DFT results

r2SCAN+U gives CoRh2O4 (Fd-3m) a magnetic moment per atom of 0.00 μ_B/atom.
HSE06 hybrid DFT gives Sr₂Se₃ (P-1) a calculated band gap of 1.89 eV.
r2SCAN meta-GGA predicts that the (013) surface of Y6BiSe4 (Cmcm) has a workfunction of 3.51 eV.
r2SCAN meta-GGA gives ordered Hf₁.₅Zr₀.₅C (R-3m) a volumetric mass density of 10.87 g/cc, an E_compound − E_competing phases of 44 meV per atom, a crystal binding energy relative to isolated atoms of 7.40 eV/atom and an electronic density of states at the Fermi level N(EF) of 0.57 per eV per atom.
r2SCAN meta-GGA gives SrAg3Si (P4/nmm) an E_f of -0.23 eV/atom.
r2SCAN+rVV10 predicts that In₂AlAsSe₃ (Cm) has an atomic volume of 27.9 A^3/atom.
r2SCAN meta-GGA gives FeB-type LaSi (Pnma) (no spin) an E_f of -0.80 eV/atom. As measured, LaSi (Pnma) has a formation enthalpy of -130 kJ/mol (298 K).
r2SCAN meta-GGA gives HfNi5 (F-43m) a bulk modulus of 205 GPa.
r2SCAN+rVV10 gives SrH2Cl4 (Fdd2) a volumetric mass density of 2.27 g/cc, an E_compound − E_competing phases of 59 meV per atom and a crystal binding energy relative to isolated atoms of 3.25 eV/atom.
r2SCAN meta-GGA predicts that pyrochlore lutetium dititanate has a bulk modulus of 211 GPa.
HSE06 hybrid DFT predicts that VBO₄ (I-4) has a calculated band gap of 4.54 eV.
r2SCAN meta-GGA gives Nd2Mn3Cu9As7 (P-6) a noncollinear stabilization energy relative to the most stable collinear configuration of 10.5 meV per magnetic atom, an energy gain of noncollinear order at fixed geometry of 11.7 meV per magnetic atom, a noncoplanar energy gain ΔE vs. the lowest collinear or coplanar spin arrangement of 0.0 meV per magnetic atom, an E(trial's own order) − E(lowest order found, collinear or not) of 10.5 meV per magnetic atom, a spin-spin angle θij of the nearest noncollinear pair of 120 ° and an energy of the FM state above the lowest magnetic order (collinear or noncollinear) of 118 meV per magnetic atom.
PBEsol+DMFT at 600 K with a fixed double counting predicts that Dy₃FeSi₂ (Pnma) (remark: 4f levels left out) has a magnetic-ion PDOS normalized to the total DOS at the poorer DMFT gap edge (0 when the gap is absent or determined by a wide band) of 0.00 %.
derived from the RPA on the spins' coupling (on r2SCAN+U's orbitals) gives bismuth cobaltate (Pnma) an EFM − E_AFM for the lowest antiparallel configuration (RPA) of 197 meV per magnetic atom.
r2SCAN meta-GGA predicts that Sc3Ti5N8 (R-3m) has an E_f of -2.03 eV/atom.
r2SCAN meta-GGA gives quadruple perovskite NaCu₃Ru₄O₁₂ a volumetric mass density of 6.69 g/cc, an E_compound − E_competing phases of -5 meV per atom, a crystal binding energy relative to isolated atoms of 4.71 eV/atom and an electronic density of states at the Fermi level N(EF) of 0.25 per eV per atom.
r2SCAN meta-GGA predicts that Ni₂MnTe₃ (P2₁/m) (remark: the magnetic order is undecided) has a largest site-resolved magnetic moment of 3.85 Bohr magnetons, a magnetization of 0.00 T, a magnitude of the spin polarization at the Fermi level of 0.00 % and an energy by which FM order is favored over the best competing order of -3 meV per magnetic atom.
r2SCAN meta-GGA gives KIrS₂ (R-3m) a magnetic moment per atom of 0.00 μ_B/atom.
HSE06 hybrid DFT gives CuSbS (Pnma) a calculated band gap of 0.71 eV.
r2SCAN+rVV10 predicts that In₂GeBi₂ (C2/m) has a magnetic moment per atom of 0.00 μ_B/atom.
HSE06 hybrid DFT predicts that anticotunnite sodium monosulfide has a calculated direct band gap of 3.28 eV.
r2SCAN+U+rVV10 gives YMoO3 (Pnma) a bulk modulus of 190 GPa.
AFQMC on cohesion (with the RPA's size correction) predicts that Rb₂Ba₂O₃ (C2/m) has an auxiliary-field QMC cohesive energy E_coh of 3.95 eV/atom and a correlation share of E_coh of 46.2 %.
r2SCAN meta-GGA gives BaMo₆Se₈ Chevrel phase an E_f of -0.87 eV/atom.
r2SCAN+U predicts that Sr₂CuF₆ (Cmce) has a bulk modulus of 73 GPa.
r2SCAN meta-GGA predicts that Y(NO3)3 (P21/c) has an atomic volume of 12.8 A^3/atom.
r2SCAN meta-GGA predicts that Al2S3 (R-3c) has a bulk modulus of 106 GPa.
r2SCAN meta-GGA predicts that AuBe (P2₁3) has an E_f of -0.13 eV/atom.
r2SCAN meta-GGA gives BaRh12Si6 (R-3m) an E_f of -0.77 eV/atom.
r2SCAN meta-GGA predicts that the Co₂TaAl (331) surface (Fm-3m) has a workfunction of 4.50 eV.
diffusion Monte Carlo on cohesion (with LDA's fixed nodes) predicts that Ba₂TeCl₂ (Pnma) has a DMC cohesive energy of 4.26 eV/atom.
AFQMC on cohesion (with the RPA's size correction) predicts that chalcopyrite silver aluminum ditelluride has an auxiliary-field QMC cohesive energy E_coh of 3.256 eV/atom and a correlation share of E_coh of 45 %.